Task: estimate the r²SCAN result for CsCl-type AuZn.
Answer: E_f -0.22 eV per atom
As measured, AuZn (Pm-3m) has a formation enthalpy of -0.239 eV/atom (298 K).

Q: What does r²SCAN give for MgNb2Si (#57)?
A: The E_f is -0.41 eV per atom.

Task: estimate the r²SCAN+rVV10 result for Mg2WSe5 (#1).
Answer: E_f -0.92 eV per atom

Task: estimate the r²SCAN+rVV10 result for BiTa2S7 (#2).
Answer: E_f -0.78 eV per atom

Task: estimate the r²SCAN+rVV10 result for SrCdAlF7 (#61).
Answer: E_f -3.62 eV per atom

Q: What does r²SCAN+rVV10 give for Sc2Sn3N4 (#156)?
A: The E_f is -0.91 eV per atom.

Task: estimate the r²SCAN result for Sr4SiSe2 (#11).
Answer: E_f -1.49 eV per atom

Task: estimate the r²SCAN result for CrAg (#123) (spin-paired calculation).
Answer: E_f 0.96 eV per atom

Task: estimate the r²SCAN+U result for Fe3O4 (#63).
Answer: E_f -1.56 eV per atom
Experimentally, Fe3O4 (cubic, Fd-3m) has a formation enthalpy of -1118 kJ/mol, or -1.655 eV/atom.

Q: What does r²SCAN give for MgTi7O12 (#15)?
A: The E_f is -3.14 eV per atom.

Task: estimate the r²SCAN+rVV10 result for Cs3In5Ga4 (#119).
Answer: E_f -0.27 eV per atom

Task: estimate the r²SCAN result for Ca2La2NiTi2N6 (#139).
Answer: E_f -1.47 eV per atom

Q: What does r²SCAN+rVV10 give for ordered CuTe0.2S0.8 (#164)?
A: The E_f is -0.23 eV per atom.

Task: estimate the r²SCAN result for MnFeB (Cmcm).
Answer: E_f -0.26 eV per atom

Q: What does r²SCAN give for CuNiF8 (#15)?
A: The E_f is -1.38 eV per atom.

Q: What does r²SCAN give for BaInAlSi (Cm)?
A: The E_f is -0.43 eV per atom.

Task: estimate the r²SCAN result for PaUOs4 (#216).
Answer: E_f -0.21 eV per atom

Q: What does r²SCAN+U give for VO2 (#51)?
A: The E_f is -2.46 eV per atom.
In the lab, V2O4 (alpha, P21/c) shows a formation enthalpy of -1427.2 kJ/mol (298 K).

Q: What does r²SCAN+U give for CuMgV2O6 (P1)?
A: The E_f is -2.26 eV per atom.

Q: What does r²SCAN+rVV10 give for SbO(BF4) (#4)?
A: The E_f is -2.56 eV per atom.

Task: estimate the r²SCAN result for NaTaWN4 (#6).
Answer: E_f -0.81 eV per atom

Q: What does r²SCAN+rVV10 give for Zn2ZrS4 (Pm)?
A: The E_f is -1.30 eV per atom.

Q: What does r²SCAN+rVV10 give for Ag2InSbO6 (#15)?
A: The E_f is -1.07 eV per atom.

Q: What does r²SCAN give for EuTiCr3As5 (#194)?
A: The E_f is -0.72 eV per atom.